First-principles data

Si(110) capped by a monolayer of H, one on each topmost Si, etch step (*Si)(*SiH)SiF2 + H2O(g) → (*Si)SiF2(OH) + *SiH2 (H2O breaking the Si-Si chain bond; once the site has reacted with 1 HF), lateral cell area of 1.25 nm² | r2SCAN+rVV10 (remark: not checked against measurements) | pre-reaction adsorption energy, negative for a bound state -0.25 eV | energy change from the separated reactants to the product -0.21 eV | energy change of reaction from isolated reactants to product, best site found -0.50 eV
hydroxylated α-cristobalite SiO2(101) (4.9 OH/nm², single silanols), etch step (*NH)(*O)2SiF + CH3F(g) → (*NH)(*O)SiF2 + *OCH3 (CH3F breaking the Si-O back bond; NH in place of one of the site's O neighbours), periodic slab with a lateral area of 1.63 nm² | HSE06-D3(BJ)//r2SCAN+rVV10 (remark: not checked against measurements) | pre-reaction adsorption energy (negative = favorable) -0.41 eV | E_rxn (product minus isolated reactants) 1.11 eV | net energy change from non-interacting reactants to product at the preferred site among those tested 0.35 eV
adsorbate-free amorphous HfO2, etch step CH3Cl(g) → CH3 (on 1 O) + Cl (on 1 Hf) (CH3Cl breaking its C-Cl bond), lateral cell area of 1.19 nm² | rev-vdW-DF2//r2SCAN+rVV10 (remark: not checked against measurements; one patch of a glass that a learned potential made) | pre-reaction adsorption energy, negative for a bound state -0.93 eV | energy change from the separated reactants to the product -1.51 eV
(0001) surface of LaF3, ligand transfer F* + AlCl(CH3)2 → Cl* + AlF(CH3)2, which hands Cl to a top La atom (originally bonded to 9 F), lateral cell area of 1.33 nm² | rev-vdW-DF2//r2SCAN+rVV10 (remark: not checked against measurements) | pre-reaction adsorption energy, negative for a bound state -1.62 eV | energy of the separated products relative to the separated reactants -0.35 eV | ΔE from separated reactants to adsorbed products, prior to desorption -2.15 eV | E_des(product) 1.81 eV
Si0.5Ge0.5(100)-(2×1) with its dimer atoms each bearing one H, etch step (*Ge)2(*SiH)GeH + HF(g) → (*Ge)2GeHF + *SiH2 (HF breaking the Ge-Si dimer bond), lateral cell area of 1.22 nm² | ωB97M-V//r2SCAN+rVV10 (remark: not checked against measurements; one random arrangement of the alloy) | pre-reaction adsorption energy, negative for a bound state -0.15 eV | energy change from the separated reactants to the product -0.51 eV
(0001) surface of β-Si3N4 covered by 6.0 NH2 and 6.0 NH per nm², reaction N-HfCl(NH2)2* + NH3 → N-Hf(NH2)3* + HCl (co-reactant's ligand exchange; following N-H* + HfCl4 → N-HfCl3* + HCl and then N-HfCl3* + NH3 → N-HfCl2(NH2)* + HCl and then N-HfCl2(NH2)* + NH3 → N-HfCl(NH2)2* + HCl; the grafted Hf is bonded to one N and three NH2 of the surface), 1.50 nm² slab cell | HSE06-D3(BJ)//r2SCAN+rVV10 (remark: not checked against measurements) | adsorption energy prior to reaction, negative for binding -0.49 eV | reaction energy with both reactants and products at infinite separation 1.63 eV | energy of the adsorbed products relative to the separated reactants, before desorption -0.21 eV | energy required to desorb the gaseous product 1.84 eV